We ran optB88-vdW//rev-vdW-DF2 on the reaction Ta(N(CH3)2)2(NH2)* → Ta(N(CH3)2)2(NH)* + H* on N-terminated ε-TaN(10-11) (remark: the same calculation in rev-vdW-DF2 missed its lab check) and found that its activation energy from the adsorbed reactant is 0.91 eV.
We ran rev-vdW-DF2 on C–C bond cleavage in star-shaped C4* to give CCC* + C* on the Al-terminated Al3Ti(110) surface (star-C4: three bare carbon atoms around a fourth) (remark: this method missed its lab check) and found that its activation energy from the adsorbed reactant is 0.98 eV.
When SiH2CH2CHCH2* decomposition to CH2CHCH2* + SiH2* on an Si-terminated PtSi(011) slab with axes labelled so that b < a < c is calculated with r2SCAN+rVV10//rev-vdW-DF2 (remark: the same calculation in rev-vdW-DF2 missed its lab check), the activation energy from the adsorbed reactant is 0.91 eV.
We ran optB88-vdW//rev-vdW-DF2 on cyclo[CCCHCHCHCH]* → CHCHCHCHCC* on Mo(111) (remark: the same calculation in rev-vdW-DF2 missed its lab check) and found that its activation energy from the adsorbed reactant is 0.71 eV.
When the reaction CN* → C* + N* on Al-terminated Al3Ta(110) is calculated with optB88-vdW//rev-vdW-DF2 (remark: the same calculation in rev-vdW-DF2 missed its lab check), the activation energy from the adsorbed reactant is 1.34 eV.
We ran RPBE//rev-vdW-DF2 on the surface reaction SiH2Cl2(ads) → SiHCl2(ads) + H(ads) on CoSi(100) (Co/Si termination, Co precoverage 20.5 nm⁻²) (1.17 nm² cell) (remark: it may split as it lands; the saddle is mainly another motion than the bond's breaking; further bonds break past the saddle; the reactant is unbound in this method, so this means little) and found that its activation energy from the adsorbed reactant is 0.05 eV.
We ran RPBE//rev-vdW-DF2 on the reaction CHOH* → HCO* + H* on Pt(111) and found that its activation energy from the adsorbed reactant is 0.27 eV.
When AlHCl2* dissociation to AlHCl* + Cl* at the (111) surface of nickel is calculated with r2SCAN+rVV10//rev-vdW-DF2 (remark: the same calculation in rev-vdW-DF2 missed its lab check; DFT didn't follow the whole path), the activation energy from the adsorbed reactant is 0.01 eV and the transition-state level on the energy profile, with the gas-phase reactant as zero is -2.12 eV.
We ran RPBE//rev-vdW-DF2 on bond cleavage in MoONCl2* yielding MoONCl* and Cl* on the Mo/N-terminated (001) facet of β-phase Mo2N and found that its activation energy from the adsorbed reactant is 0.13 eV.
We ran optB88-vdW//rev-vdW-DF2 on the reaction CCHCHCCHC* → CHCCHCHC* + C* on Si-terminated C49-TiSi2(021) (axes a < c < b) (remark: the same calculation in rev-vdW-DF2 missed its lab check) and found that its activation energy from the adsorbed reactant is 1.67 eV.
We ran optB88-vdW//rev-vdW-DF2 on CH3NCH* dissociation to CH3NC* + H* at the (111) surface of copper (remark: the same calculation in rev-vdW-DF2 missed its lab check) and found that its activation energy from the adsorbed reactant is 0.99 eV.
We ran optB88-vdW//rev-vdW-DF2 on the reaction Ru(Me-amd)* → Ru* + Me-amd* on Ru/Si-terminated CsCl-type RuSi(110) (Me-amd: N,N'-dimethylacetamidinate) (remark: the same calculation in rev-vdW-DF2 missed its lab check) and found that its activation energy from the adsorbed reactant is 0.66 eV.